Within DFT-r2SCAN, Cu2Ni3Se8 (space group C2/m) is found to have a density of states at the Fermi level of 0.40 per eV per atom.

Ti3AsN2 (space group P63/mmc) was studied in DFT-r2SCAN, where its hyperbolic window width equals 0.00 eV and its avg. Im ε_inter for λ from 800 to 2500 nm equals 53.

FrB3H8 (space group Cmcm) was studied in r2SCAN+rVV10, where its electron effective mass along b equals 0.64 m_e, its m_e* along c equals 1.9 m_e and its electron effective mass along the a axis equals 2.1 m_e.

orthorhombic cobalt diselenide (space group Pnnm) was studied in DFT-r2SCAN, where its maximum ρλ over the transport axes equals 34.1 ×10⁻¹⁶ Ω m² and its spin polarisation of the current equals 100 %.

layered perovskite Rb2NiF4 was studied in r2SCAN+U, where its mean Bader basin volume V_Bader of Rb equals 24.3 Å³, its mean Bader basin volume V_Bader of Ni equals 8.7 Å³ and its mean Bader basin volume V_Bader of F equals 14.2 Å³.

Ba6AsSe3S2 (space group C2/m) was studied in DFT-HSE06, where its calculated band-gap energy equals 1.16 eV.

Y2RuRhZn (space group Imm2) was studied in DFT-r2SCAN, where its volume-specific absorption cross-section σ_abs/V of a small sphere in H₂O (400–700 nm) equals 14 μm²/μm³ and its volume-specific absorption cross-section σ_abs/V of a small sphere in H₂O (700–1350 nm) equals 5.5 μm²/μm³.

Within DFT-r2SCAN, ZrRh3Ga2 (space group P-3m1) is found to have a R(450 nm) of 42 %, a R(550 nm) of 45 %, a R(633 nm) of 47 % and a R(650 nm) of 47 %.

Within DFT-r2SCAN, La2Ir2Si (space group C2/c) is found to have a real part ε_1 of the complex permittivity for 633 nm light of 3.4 and an imaginary part of the relative permittivity at 633 nm of 19.

Within DFT-r2SCAN, CaCd2P2 (space group P-3m1) is found to have a modulus of rigidity (G) of 38.0 GPa, a Young modulus of 94.7 GPa, a ν of 0.25, a mass per unit volume of 4.84 g/cm³, a modulus of hydrostatic compression of 61.7 GPa and an A^U of 0.08. In experiments on CaCd2P2 (P-3m1), the density is 4.87 g/cm³ (CaAl2Si2 type, X-ray density, X-ray diffraction).

Zr2CoSi (space group Amm2) was studied in DFT-r2SCAN, where its EFG V_zz (Co) equals 4.63 ×10²¹ V/m², its quadrupole asymmetry parameter for cobalt equals 0.38, its magnitude of C_Q(Co) equals 47.0 MHz, its position of the highest-frequency peak in the cobalt NQR spectrum equals 9.92 MHz, its EFG V_zz (Si) equals 0.43 ×10²¹ V/m² and its quadrupole asymmetry parameter for silicon equals 0.56.

BiNiON (space group P4/nmm) was studied in DFT-r2SCAN, where its calculated band-gap energy equals 0.00 eV.

Within DFT-r2SCAN, Sc4CoCu2Zn (space group R-3m) is found to have a B_0 of 90 GPa.

Mn4OF8 (space group Cc) was studied in r2SCAN+U, where its E(VB) − E(VB−1) in the spin channel of the valence-band maximum equals 0.00 eV.

Ba5Ge2Br2 (space group Cmce) was studied in r2SCAN+rVV10, where its Bader partial charge averaged over Ba sites equals 1.19 e, its Bader partial charge averaged over Ge sites equals -2.07 e and its Bader partial charge averaged over Br sites equals -0.91 e.

Hf3TiBi4 (space group Pmmn) was studied in r2SCAN+rVV10, where its enthalpy of formation equals -0.23 eV per atom.